{"compound": "ScZn2Ge", "space_group": "P4/mmm, No. 123", "system": "In-for-Ge substitution (InGe), 1 out of 8", "method": "DFT (PBEsol)", "substitutional energy [eV]": 0.55}
{"compound": "CaAg2In5", "space_group": "Immm", "system": "Cu substituting for Ag, 1 in 6", "method": "N12", "remark": "doubtful: it includes the strain energy of another functional's geometry", "substitutional energy [eV]": 0.04}
{"compound": "scheelite-type YVO4", "system": "Sb-for-Y substitution (Sb_Y), 1 out of 4", "method": "rMS-RPBEl", "remark": "doubtful: it includes the strain energy of another functional's geometry", "substitutional energy [eV]": 7.07}
{"compound": "Hf2Rh", "space_group": "Fd-3m", "system": "Zr substituting for Hf (6-fold site), 1 in 16", "method": "MACE-MPA-0 (machine-learned potential)", "substitutional energy [eV]": 0.19}
{"compound": "Hg5S2Te3", "space_group": "I-4m2, No. 119", "system": "I-for-S substitution (IS), 1 out of 10", "method": "MACE-MPA-0 (machine-learned potential)", "substitutional energy [eV]": -0.57}
{"compound": "Ti5Ta3N4", "space_group": "P4mm, No. 99", "system": "W-for-Ti substitution (WTi) (site 1 of 5), 1 out of 20", "method": "WC", "remark": "doubtful: it includes the strain energy of another functional's geometry", "substitutional energy [eV]": 0.23}
{"compound": "MgAu6Ag", "space_group": "P-6m2, No. 187", "system": "Cd-for-Au substitution (CdAu) (site 2 of 2), 1 out of 18", "method": "DFT (PBEsol)", "remark": "doubtful", "substitutional energy [eV]": -0.11}
{"compound": "Sn3SeTe2", "space_group": "P-3m1, No. 164", "system": "P-for-Se substitution (PSe), 1 out of 4", "method": "DFT (PBEsol)", "remark": "doubtful", "substitutional energy [eV]": 0.98}
{"compound": "PbCO2Cl", "space_group": "C2/m", "system": "P substituting for C, 1 in 8", "method": "optB86b-vdW", "remark": "doubtful: it includes the strain energy of another functional's geometry", "substitutional energy [eV]": 0.21}
{"compound": "tetradymite-type Sb2SeTe2", "system": "Au-for-Sb substitution (AuSb), 1 out of 14", "method": "PET-OMat-S (machine-learned potential)", "remark": "doubtful: it includes the strain energy of another functional's geometry", "substitutional energy [eV]": 0.73}
{"compound": "SrCaGe", "space_group": "P31m, No. 157", "system": "Ta-for-Sr substitution (TaSr), 1 out of 9", "method": "r²SCAN+D3(BJ)-ATM", "substitutional energy [eV]": 3.80}
{"compound": "WFeIr6", "space_group": "P4/mmm, No. 123", "system": "Au-for-Ir substitution (AuIr) (site 2 of 2), 1 out of 24", "method": "SOGGA", "remark": "doubtful: it includes the strain energy of another functional's geometry", "substitutional energy [eV]": 1.12}